Compound; System; Functional; Remark; Result
thermal ALD of Cu on Cu(111) using Cu(dmap)2 followed by SiH(CH₃)₃; doses: 10 Pa for 2 s then 100 Pa for 10 s, with 5 s purges, dmap: 1-dimethylamino-2-propoxide; a mean-field microkinetic model on RPBE//rev-vdW-DF2 (worse than guessing on published processes); "this model missed its lab check; depends on steps whose barriers are unknown; deposition by the precursor itself is probably false at low temperatures; the precursor already loosens a ligand as it lands; the model has no sink for the precursor's carbon, so any that stays limits growth; no growth of Cu; that may be false, as this functional puts deposition too far uphill"; "net growth per cycle of copper at a deposition temperature of 100 °C 0.00 atoms/nm²; net growth per cycle of copper at a deposition temperature of 200 °C 0.00 atoms/nm²; net growth per cycle of copper at a deposition temperature of 300 °C 0.00 atoms/nm²; net growth per cycle of copper at a deposition temperature of 400 °C 0.00 atoms/nm²"
rock salt magnesia; Pt_{Mg} defect, charge +1, spin 1/2, about D4h symmetry, nucleus: O with 1 Pt at 2.06 Å and 5 Mg at 2.13 to 2.18 Å, 2.06 Å from the atom with the most spin, mean of 4 alike; r2SCAN on HSE06 geometries; in a test radical the isotropic part was over 25% off the all-electron value; "isotropic hyperfine parameter a for ¹⁷O -9.49 MHz; A_dip(¹⁷O) (A∥ = A_iso + 2A_dip) -2.63 MHz"
bare tetragonal SrTiO3(001), SrO-ended; recoil ejection of O from the surface, kick along the outward normal to the O atom, which has 1 O-Ti and 4 O-Sr bonds to the surface and is outermost, 1.21 nm² cell at 0 K; r2SCAN+rVV10 on r2SCAN geometries; not checked against measurements; unrelaxed removal energy of neutral O (all atoms fixed) 8.76 eV
reactant complex of the gas-phase ligand exchange WH2Cp2 + Al(C2H5)3 → WH(C2H5)Cp2 + AlH(C2H5)2; singlet; r2SCAN-D4//ωB97X-D3(BJ); not checked against measurements; H(298 K) − ΣH(free reactants, 298 K) -75.2 kJ/mol